H4ScNF4 [I4/mcm] was studied in PET-MAD-S 1.6+D3(BJ) (machine-learned potential), where its softest optical mode frequency at q = 0 (negative if unstable) equals -493.6 cm-1.
NbSnSe₂Te₂ [P2/m] (cell parameters taken from NbPtSe₂Te₂) was studied in PBE, where its electronic density of states near the Fermi level (within about 0.2 eV) equals 0.441 states/eV per atom.
intermetallic AuCuSn₂ [P6̄m2] was studied in PBE, where its V/N equals 21.5 Å3/atom.
tantalum niobium carbide (TaNbC₂) [C2/m] (C2/m-type ordering) was studied in revPBE, where its electronic density of states near the Fermi level (within about 0.4 eV) equals 0.341 states/eV per atom.
Within PET-OMAD-S (machine-learned potential), palladium cadmium antimonide (Pd₃Cd₃Sb₂) [Pm] is found to have a formation energy from the elements of -0.27 eV atom⁻¹.
zinc-blende ZnSe ((111) biaxial strain, ε∥ = +2%, ε⊥ = 0) was studied in SevenNet-0 (machine-learned potential), where its strain energy Es equals 7.721 meV atom⁻¹ and its average in-plane stress (tensile positive) equals 2.494 GPa.
carborundum (SiC) [P6₃/mmc] was studied in GFN1-xTB (tight binding), where its calculated direct gap Eg,dir equals 4.148 eV. When SiC (cubic, F-43m) is measured, the smallest direct gap is 6.0 eV (300 K).
molybdenum tungsten sulfide (MoW₃S₈) [Pmm2] was studied in PET-OMAD-S (machine-learned potential) (remark: doubtful: it includes the strain energy of another functional's geometry), where its formation energy from the elements equals -0.93 eV atom⁻¹.
CrB₂C₂ [Pnnm] was studied in PBE, where its max. atomic spin moment ms equals 1.220 μB.
Within PBE, scheelite-type lead tungsten oxide [I4₁/a] (under 6 GPa) is found to have a CBM effective mass of 1.00 mₑ.
Within PET-OMat-S (machine-learned potential), tin zinc telluride (SnZn₃Te₄) [P4/mmm] is found to have a softest optical mode frequency at q = 0 (negative if unstable) of -62.95 cm-1.
A 2D sheet of hafnium(IV) sulfide (HfS₂) was studied in PBEsol, where its E_vac − E_CBM equals 5.18 eV.
intermetallic MgAg [Pm3̄m] (cell parameters taken from YAg) was studied in r2SCAN, where its incompressibility equals 12 GPa. As measured, unstrained MgAg (beta', Pm-3m) has a bulk modulus of 65.5 GPa (single crystal, 300 K, from single-crystal elastic constants).
Within rev-vdW-DF2, BiSbS₃ [P3m1] (cell parameters taken from MoSbS₃) is found to have a mean nearest-neighbour distance of 2.655 Å and a mean Bi-site bond distance (CN = 4) of 2.698 Å.
lead cadmium telluride (PbCdTe₂) [R3m] was studied in SevenNet-l3i5 (machine-learned potential), where its formation energy from the elements equals -0.35 eV atom⁻¹.
intermetallic FeCoPd [Pmm2] (cell parameters taken from FeCoNi) was studied in PBEsol, where its mean nearest-neighbour distance equals 2.368 Å and its mean Pd-site bond distance (CN = 12) equals 2.496 Å.
Within PBE+D3(BJ), WMoS₃Se [P3m1] is found to have a calculated direct gap Eg,dir of 1.631 eV.
tungsten molybdenum oxide (WMoO₆) [Imma] (under biaxial strain of +1% in the (100) plane) was studied in PET-OMAD-S (machine-learned potential), where its V/N equals 14.2 Å3/atom.
barium zirconium tantalum oxide (Ba₂ZrTaO₆) [P4/mmm] was studied in MACE-MPA-0 (machine-learned potential) (remark: without LO-TO splitting), where its highest Γ-point phonon frequency equals 520 cm-1.
tin silicide (SnSi₇) [P4̄3m] (under biaxial strain of +0.5% in the (001) plane) was studied in AM05 (remark: without LO-TO splitting), where its highest Γ-point phonon frequency equals 471 cm-1.
Within HSE06@PBE, GeSi₃O₈ [P4̄] (+2% [100] uniaxial strain) is found to have a calculated direct gap Eg,dir of 7.057 eV.
PbZnSSe [P3m1] (+1.5% uniaxial strain along [0001]) was studied in rev-vdW-DF2, where its average strain perpendicular to the loading direction equals -0.045 %.
Within r2SCAN, buetschliite (K₂CaC₂O₆) (under biaxial strain of +3% in the (0001) plane) is found to have a CBM effective mass of 0.93 mₑ.
LiInO2 [P41212] was studied in r2SCAN (remark: doubtful: it includes the strain energy of another functional's geometry), where its formation energy from the elements equals -1.88 eV atom⁻¹.